First-principles data

Formula, System, Method, "Shortest Rh–O separation, defect charge +1 [Å]", Displacement of Rh from the lattice site in charge state +1 [Å], "Shortest Rh–O separation, defect charge 0 [Å]", Displacement of Rh from the lattice site in charge state 0 [Å], "Shortest Rh–O separation, defect charge -1 [Å]", Displacement of Rh from the lattice site in charge state -1 [Å]
cuprite (Cu2O), Rh_{Cu} defect, HSE06, 1.96, 0.00, 2.02, 0.00, 2.05, 0.00